monoclinic zirconium oxide (space group P2<sub>1</sub>/c, #14), substitutional platinum impurity at the zirconium site, charge +1, spin 1/2, about C1 symmetry, nucleus: O with 1 Pt at 1.93 Å and 2 Zr at 2.34 to 2.38 Å, with the most spin
functional: DD-PBE0 on HSE06 geometries
isotropic ¹⁷O hyperfine constant A<sub>iso</sub>: -42.1 MHz
anisotropic ¹⁷O hyperfine coupling constant b (A∥ = a + 2b): -90.7 MHz
¹⁷O quadrupolar coupling constant C<sub>Q</sub>: 9.47 MHz
N↑ − N↓ in the atom's Voronoi cell: 0.588 electrons

alpha-quartz germanium oxide, complex formed by a substitutional nitrogen impurity at the oxygen site and a substitutional nitrogen impurity at the oxygen site, charge +1, spin 1/2, about C1 symmetry, nucleus: O with 2 Ge at 1.72 to 1.75 Å, 3.66 Å from the atom with the most spin
functional: HSE06
isotropic ¹⁷O hyperfine constant A<sub>iso</sub>: -4.16 MHz
anisotropic ¹⁷O hyperfine coupling constant b (A∥ = a + 2b): -1.67 MHz
¹⁷O quadrupolar coupling constant C<sub>Q</sub>: -7.78 MHz
electric field gradient asymmetry parameter: 0.52
N↑ − N↓ in the atom's Voronoi cell: 0.009 electrons
s-orbital spin population in the atom's PAW sphere: 0.001 electrons

hafnon (hafnium orthosilicate), substitutional iron impurity at the hafnium site, charge +1, spin 7/2, about C1 symmetry, nucleus: O with 1 Si at 1.69 Å and 1 Fe at 2.12 Å, 2.12 Å from the atom with the most spin
functional: r2SCAN on HSE06 geometries
remark: in a test radical the isotropic part was over 25% off the all-electron value
isotropic ¹⁷O hyperfine constant A<sub>iso</sub>: -24.7 MHz
anisotropic ¹⁷O hyperfine coupling constant b (A∥ = a + 2b): -11.4 MHz

hexagonal lanthanum(III) oxide (space group P-3m1, #164), substitutional cobalt impurity at the lanthanum site, charge +2, spin 3, about Cs symmetry, nucleus: O with 1 Co at 1.79 Å and 3 La at 2.61 to 2.77 Å, 1.79 Å from the atom with the most spin
functional: r2SCAN on HSE06 geometries
remark: a lower, rearranged state exists; in a test radical the isotropic part was over 25% off the all-electron value
isotropic ¹⁷O hyperfine constant A<sub>iso</sub>: -14.6 MHz
anisotropic ¹⁷O hyperfine coupling constant b (A∥ = a + 2b): 1.66 MHz

rock-salt magnesia, substitutional osmium impurity at the magnesium site, charge +1, spin 1/2, about D4h symmetry, nucleus: O with 1 Os at 2.07 Å and 5 Mg at 2.13 to 2.16 Å, 2.07 Å from the atom with the most spin, mean of 4 alike
functional: r2SCAN on HSE06 geometries
remark: in a test radical the isotropic part was over 25% off the all-electron value
isotropic ¹⁷O hyperfine constant A<sub>iso</sub>: -7.79 MHz
anisotropic ¹⁷O hyperfine coupling constant b (A∥ = a + 2b): -8.78 MHz

zirconium orthosilicate (ZrSiO<sub>4</sub>) (space group I4<sub>1</sub>/amd, #141), vacant zirconium site, charge -1, spin 1/2, about C1 symmetry, nucleus: O with 1 Si at 1.61 Å and 2 Zr at 2.14 to 2.29 Å, 2.75 Å from the atom with the most spin
functional: HSE06
remark: this charge is never the stable one; the state is in doubt
isotropic ¹⁷O hyperfine constant A<sub>iso</sub>: -1.17 MHz
anisotropic ¹⁷O hyperfine coupling constant b (A∥ = a + 2b): -4.12 MHz
¹⁷O quadrupolar coupling constant C<sub>Q</sub>: -2.82 MHz
electric field gradient asymmetry parameter: 0.82
N↑ − N↓ in the atom's Voronoi cell: 0.021 electrons
p contribution to the site's PAW-sphere spin magnetisation: 0.019 electrons

corundum (aluminium oxide), complex formed by a substitutional lanthanum impurity at the aluminum site and a substitutional carbon impurity at the aluminum site, charge +2, spin 1/2, about C1 symmetry, nucleus: O with 4 Al at 1.85 to 1.98 Å, 4.83 Å from the atom with the most spin
functional: DD-PBE0 on HSE06 geometries
isotropic ¹⁷O hyperfine constant A<sub>iso</sub>: -3.50 MHz
anisotropic ¹⁷O hyperfine coupling constant b (A∥ = a + 2b): -2.86 MHz
¹⁷O quadrupolar coupling constant C<sub>Q</sub>: 2.26 MHz
N↑ − N↓ in the atom's Voronoi cell: 0.015 electrons

monoclinic hafnium dioxide (space group P2<sub>1</sub>/c, #14), complex formed by a substitutional tin impurity at the hafnium site and a substitutional carbon impurity at the oxygen site, charge -1, spin 1/2, on the O site with 4 Hf at a mean 2.20 Å, about C1 symmetry, nucleus: O with 4 Hf at 2.14 to 2.23 Å, 2.73 Å from the atom with the most spin
functional: HSE06
remark: this charge is never the stable one
isotropic ¹⁷O hyperfine constant A<sub>iso</sub>: -7.10 MHz
anisotropic ¹⁷O hyperfine coupling constant b (A∥ = a + 2b): -3.80 MHz
¹⁷O quadrupolar coupling constant C<sub>Q</sub>: -0.77 MHz
electric field gradient asymmetry parameter: 0.38
N↑ − N↓ in the atom's Voronoi cell: 0.023 electrons
s-orbital spin population in the atom's PAW sphere: 0.001 electrons

HfZrO4 (space group Pc), La on Hf's site next to Mg on Hf's site, polar orthorhombic phase, Hf and Zr in alternate (001) planes, charge 0, spin 1/2, about C1 symmetry, nucleus: O with 2 Hf at 2.08 to 2.14 Å, 1 O at 2.15 Å and 1 Zr at 2.22 Å, 2.15 Å from the atom with the most spin
functional: HSE06
remark: a lower, rearranged state exists
isotropic ¹⁷O hyperfine constant A<sub>iso</sub>: -62.8 MHz
anisotropic ¹⁷O hyperfine coupling constant b (A∥ = a + 2b): -59.6 MHz
¹⁷O quadrupolar coupling constant C<sub>Q</sub>: -4.98 MHz
electric field gradient asymmetry parameter: 0.17
N↑ − N↓ in the atom's Voronoi cell: 0.361 electrons
s-orbital spin population in the atom's PAW sphere: 0.010 electrons

tetragonal strontium titanium oxide, substitutional cobalt impurity at the titanium site, charge 0, spin 1/2, about C1 symmetry, nucleus: O with 1 Ti at 1.93 Å, 1 Co at 1.94 Å and 4 Sr at 2.66 to 2.78 Å, 1.94 Å from the atom with the most spin
functional: DD-PBE0 on HSE06 geometries
remark: some of the distortion may be the host's own
isotropic ¹⁷O hyperfine constant A<sub>iso</sub>: -2.64 MHz
anisotropic ¹⁷O hyperfine coupling constant b (A∥ = a + 2b): -4.83 MHz
¹⁷O quadrupolar coupling constant C<sub>Q</sub>: -4.98 MHz
N↑ − N↓ in the atom's Voronoi cell: 0.011 electrons

low quartz (silicon dioxide), complex formed by a substitutional phosphorus impurity at the silicon site and a substitutional gallium impurity at the silicon site, charge +1, spin 1/2, about C1 symmetry, nucleus: O with 1 Si at 1.69 Å and 1 Ga at 1.92 Å, with the most spin
functional: r2SCAN on HSE06 geometries
remark: HSE06, which gave the structure, may spread the hole too far; in a test radical the isotropic part was over 25% off the all-electron value
isotropic ¹⁷O hyperfine constant A<sub>iso</sub>: -79.5 MHz
anisotropic ¹⁷O hyperfine coupling constant b (A∥ = a + 2b): -102 MHz

wurtzite zinc(II) oxide (space group P6<sub>3</sub>mc, #186), complex formed by a substitutional nitrogen impurity at the oxygen site and a substitutional copper impurity at the zinc site, charge -1, spin 1/2, about C3v symmetry, nucleus: O with 3 Zn at 1.95 Å and 1 Cu at 2.04 Å, 2.04 Å from the atom with the most spin, mean of 3 alike
functional: HSE06
isotropic ¹⁷O hyperfine constant A<sub>iso</sub>: -10.8 MHz
anisotropic ¹⁷O hyperfine coupling constant b (A∥ = a + 2b): -4.91 MHz
¹⁷O quadrupolar coupling constant C<sub>Q</sub>: 0.95 MHz
electric field gradient asymmetry parameter: 0.41
N↑ − N↓ in the atom's Voronoi cell: 0.025 electrons
s-orbital spin population in the atom's PAW sphere: 0.001 electrons

β-gallia (space group C2/m, #12), complex formed by a substitutional tin impurity at the gallium site and a substitutional iron impurity at the gallium site, charge +1, spin 5/2, on the Ga site with 6 O at a mean 2.00 Å and the Ga site with 6 O at a mean 2.00 Å, about C1 symmetry, nucleus: O with 2 Ga at 1.89 to 2.13 Å, 1 Sn at 2.09 Å and 1 Fe at 2.10 Å, 2.1 Å from the atom with the most spin
functional: r2SCAN on HSE06 geometries
remark: in a test radical the isotropic part was over 25% off the all-electron value
isotropic ¹⁷O hyperfine constant A<sub>iso</sub>: -10.4 MHz
anisotropic ¹⁷O hyperfine coupling constant b (A∥ = a + 2b): -2.78 MHz

rutile stannic oxide, substitutional ruthenium impurity at the tin site, charge +1, spin 3/2, about D2h symmetry, nucleus: O with 1 Ru at 1.98 Å and 2 Sn at 2.11 Å, 1.98 Å from the atom with the most spin, mean of 2 alike
functional: PBEsol on HSE06 geometries
isotropic ¹⁷O hyperfine constant A<sub>iso</sub>: -0.63 MHz
anisotropic ¹⁷O hyperfine coupling constant b (A∥ = a + 2b): -4.34 MHz
¹⁷O quadrupolar coupling constant C<sub>Q</sub>: 6.05 MHz
N↑ − N↓ in the atom's Voronoi cell: 0.114 electrons